compound; case; method; remark; result
slab model of the monoclinic ZrO2 (111) surface (P21/c, free-standing, 5 cation layers); 1 HCl adsorbed on each surface per 49 Å² cell; one-shot HSE06 on r²SCAN+rVV10 orbitals and geometries; "this method missed its lab check; sensitive to the arrangement of H; the k-mesh can miss a band edge"; IP (bulk VBM, average of both sides) 8.80 eV
free-standing HfO2 slab (parent phase: tetragonal P42/nmc, orientation: (001), cation layers: 6); Miller indices based on a 3.6 × 3.6 × 5.2 Å unit cell, relaxed in-plane lattice constants, areas taken before relaxation, unpassivated; one-shot HSE06 on r²SCAN+rVV10 orbitals and geometries; "not checked against measurements; the film left that phase as it relaxed, and what it became depends on the search; the k-mesh can miss a band edge"; "ionisation energy (mean of both faces) 9.27 eV; E_vac − E_CBM averaged over both faces 3.29 eV; calculated E_gap (counting any surface states) 6.0 eV"
free-standing Hf0.5Zr0.5O2 slab (parent phase: tetragonal P42/nmc, orientation: (001), cation layers: 6); indices based on a 3.6 × 3.6 × 5.2 Å unit cell, alternating Hf/Zr layers, 2 NH substituted for O per 26 Å² on each side; r²SCAN+rVV10; "the same calculation in HSE06 missed its lab check; it may have no barrier to the lower form; sensitive to the arrangement of H; only metastable; the k-mesh can miss a band edge"; IP (bulk VBM, average of both sides) 6.40 eV
a free-standing (100) film of 6 cation layers cut from rutile (P42/mnm) TiO2; 2×2 cell, with 8 H2O taken up on each face per 54 Å² cell; one-shot HSE06 on r²SCAN+rVV10 orbitals and geometries; "not checked against measurements; some molecules are loosely bound and turn easily; sensitive to the arrangement of H; the k-mesh can miss a band edge"; ionisation energy (mean of both faces) 7.05 eV